Computed values

Mn–Os pair (neutral atoms, isolated), lowest electronic state found, head-on collision, by centre-of-mass energy | scalar-relativistic MP2 (remark: not checked against measurements; lacks spin-orbit coupling, which matters here; less sure, as one determinant describes the pair poorly) | closest-approach distance at 3 eV 1.771 angstrom
an isolated pair of neutral N and Lu atoms, lowest electronic state found, head-on collision, by centre-of-mass energy | scalar-relativistic PBE0 (remark: not checked against measurements) | closest-approach distance at 1 eV 1.411 angstrom | closest-approach distance at 3 eV 1.352 angstrom | closest-approach distance at 10 eV 1.222 angstrom | closest-approach distance at 30 eV 1.051 angstrom | closest-approach distance at 100 eV 0.844 angstrom | closest-approach distance at 300 eV 0.653 angstrom